DFT-PBEsol gives ReMoO6 [P4mm] (+3% uniaxial strain along [100]) a density of states within about 0.2 eV of the Fermi energy of 0.165 states/eV per atom and a uniaxial stress σ (positive in tension) of 6.513 GPa. DFT-PBEsol gives IrCoSi2 [P21] (+2% uniaxial strain along [100]) a largest Co–ligand distance in the first coordination shell of 2.910 Å and a mean strain normal to the load axis of -0.722 %. PET-OMat-S (machine-learned potential) gives CeNiAs [P63/mmc] a ΔEf of -1.0 eV atom⁻¹. PET-MAD-S 1.6 (machine-learned potential) gives beta-copper(II) selenide (+0.75% uniaxial strain parallel to [001]) an E_strain of 0.349 meV per atom and a uniaxial stress σ (positive in tension) of 0.740 GPa.